Calculated properties

Formula	Symmetry	Case	Theory	Remark	Result
YPd2Ge2	I4/mmm, #139	uniaxial [100] strain of +1%, laterally clamped	HSE06	-	density of electronic states g(E) within roughly 0.2 eV on either side of the Fermi level 0.364 states/eV per atom; ΔE vs. the undeformed cell 0.991 meV atom⁻¹; axial stress under uniaxial loading (tensile positive) 1.827 GPa
WTi3C4	I4/mmm, #139	-	LDA	-	cell volume per atom 10 Å³/atom
SrPdZn4	P-6m2, #187	-	r2SCAN	-	density of electronic states g(E) within roughly 0.2 eV on either side of the Fermi level 0.508 states/eV per atom
Rb3CuI2	Immm, #71	+0.5% biaxial strain parallel to (001)	r2SCAN	-	ΔE vs. the undeformed cell 0.138 meV atom⁻¹; mean in-plane stress (negative in compression) 0.088 GPa
LiAgZnSiSe4	I-4, #82	-	HSE06	-	calculated lowest direct band-gap energy E_dir 2.288 eV
Mg2Hg2Te3Se	Cm, #8	-	SevenNet-0 (machine-learned potential)	-	formation energy from the elements -0.6 eV per atom
CuInSiTe4	I-4, #82	-	LDA	without LO-TO splitting	top zone-centre optical mode 349 cm-1
HfPt3S8	P-3m1, #164	-	HSE06+D3(BJ)	-	CBM effective mass 0.55 m_0